Simulation summary

With B3LYP, we obtain for a neutral Ti vacancy in SrTiO3 (R-3c) (40-atom cell) a calculated widest gap in the density of states around EF of 1.707 eV, a calculated highest occupied to lowest unoccupied eigenvalue gap of 0.000 eV and a maximum atom-resolved spin moment of 0.476 Bohr magnetons. When undoped SrTiO3 (perovskite) is measured, the band gap is 3.2 eV (approximate value). Calculations on IPoSb (#12) with HSE06+D3(BJ) yield a calculated widest gap in the density of states around EF of 0.725 eV and a calculated highest occupied to lowest unoccupied eigenvalue gap of 0.725 eV.